{"compound": "V3MnLi2O8", "space_group": "R3m", "system": "under uniaxial strain of -1% in the [0001] direction", "method": "revTPSS", "orientationally averaged effective hole mass (harmonic average) [m_0]": 2.159, "maximum atom-resolved spin moment [Bohr magnetons]": 4.199}